Simulation summary

α-Al2O3 [R-3c], C on Al's site next to Zr on Al's site, charge +1, spin 1/2, about C3 symmetry, nucleus: O with 2 Al at 1.77 to 1.80 Å and 1 Zr at 2.00 Å, 2.66 Å from the atom with the most spin, mean of 3 alike by r²SCAN on HSE06 geometries (remark: this charge is never the stable one; in a test radical the isotropic part was over 25% off the all-electron value) → Fermi contact hyperfine coupling a_iso of ¹⁷O -7.81 MHz, ¹⁷O anisotropic HFCC A_aniso (A∥ = A_iso + 2A_aniso) -3.46 MHz
monoclinic O2Zr [P21/c], substitutional molybdenum impurity at the zirconium site (MoZr), charge +1, spin 1/2, about C1 symmetry, nucleus: O with 3 Zr at 2.17 to 2.29 Å, 1 Mo at 2.19 Å and 1 O at 2.43 Å, 2.19 Å from the atom with the most spin by PBEsol on HSE06 geometries → Fermi contact hyperfine coupling a_iso of ¹⁷O 1.24 MHz, ¹⁷O anisotropic HFCC A_aniso (A∥ = A_iso + 2A_aniso) -2.28 MHz, ¹⁷O quadrupole coupling constant -1.91 MHz, atomic spin population (Voronoi partitioning) 0.011 electrons
m-HfO2, lanthanum–lanthanum complex (LaHf–LaHf), charge -1, spin 1/2, about C1 symmetry, nucleus: O with 2 Hf at 2.15 to 2.16 Å and 1 La at 2.54 Å, with the most spin by r²SCAN on HSE06 geometries (remark: this charge is never the stable one; in a test radical the isotropic part was over 25% off the all-electron value) → Fermi contact hyperfine coupling a_iso of ¹⁷O -89.7 MHz, ¹⁷O anisotropic HFCC A_aniso (A∥ = A_iso + 2A_aniso) -111 MHz